Calculations on PbSn₃SeS₃ [Amm2] with HSE (remark: doubtful: it includes the strain energy of another functional's geometry) yield a ΔE_mix vs. Cmmm PbSn₃Se₄ and Cmmm PbSn₃S₄ of -5.536 meV/atom.